- pyrite-type PtP2 (Pa-3), (110) surface, ending in P over Pt2P2: r2SCAN meta-GGA filled surface-state position with respect to the VB maximum 0.32 eV, energy of the lowest unoccupied surface state below the CBM 0.83 eV, mean in-plane tensile surface stress 1.5 N/m